DFT results

CoSI (C2/m), sheet, 2 layers by DFT-HSE06 → electron affinity (EA) 4.19 eV
MgPb<sub>2</sub>S<sub>3</sub> (Immm, No. 71), (100)-oriented surface, 7.9-Å-thick slab by r2SCAN+rVV10 → electron affinity (EA) 2.93 eV
Mg2CdHgSe4 (Cm), (010) surface, 4.3 Å film by DFT-PBEsol → electron affinity (EA) 3.81 eV
NaCd<sub>4</sub>As<sub>3</sub> (R-3m, No. 166), (11-20)-oriented surface, 4.4-Å-thick slab by SOGGA → electron affinity (EA) 3.76 eV
Mg3BN3 (P4/mmm), (110) surface, 10.9 Å film by DFT-PBEsol → electron affinity (EA) 3.32 eV
BaZnCl<sub>4</sub> (Pbcn, No. 60), (001)-oriented surface, 3.4-Å-thick slab by DFT-HSE06 → electron affinity (EA) 2.38 eV
Lu<sub>2</sub>Te<sub>3</sub> (R-3, No. 148), (11-20)-oriented surface, 7.3-Å-thick slab by DFT-PBEsol → electron affinity (EA) 4.01 eV
CsFeGaF<sub>6</sub> (P312, No. 149), (11-20)-oriented surface, 8.1-Å-thick slab by r2SCAN+rVV10 → electron affinity (EA) 3.27 eV
LiSrP (P63/mmc), (11-20) surface, 6.5 Å film by rVV10 → electron affinity (EA) 3.24 eV
Ga<sub>2</sub>Al<sub>3</sub>P<sub>5</sub> (C2, No. 5), (100)-oriented surface, 12.9-Å-thick slab by DFT-HSE06 → electron affinity (EA) 4.40 eV
SrRhF<sub>6</sub> (R-3m, No. 166), (11-20)-oriented surface, 3.6-Å-thick slab by r2SCAN+D3(BJ) → electron affinity (EA) 6.84 eV
HfS3, sheet by DFT-PBEsol → electron affinity (EA) 4.93 eV
RbAlS<sub>2</sub> (Ama2, No. 40), (110)-oriented surface, 5.2-Å-thick slab by HSE12+SOC → electron affinity (EA) 2.08 eV
Li5ReN4 (Pmmn), (010) surface, 6.7 Å film by MS-PBEl → electron affinity (EA) 1.22 eV
MgCdZnSe<sub>3</sub> (Imm2, No. 44), (010)-oriented surface, 6.2-Å-thick slab by PBEsol+D3 → electron affinity (EA) 3.86 eV
InGa3Se3S, neutral Se vacancy (next to 3 Ga) in a sheet, 48-atom cell by DFT-HSE06 (remark: doubtful) → electron affinity (EA) 4.27 eV